| Compound | Case | Functional | Remark | Nα − Nβ at R = 2.2 Å |
|---|---|---|---|---|
| isolated system of one neutral chlorine atom and one neutral lanthanum atom | lowest electronic state found, unrestricted calculation | scalar-relativistic MP2 | unlike r2SCAN's | 0.00 |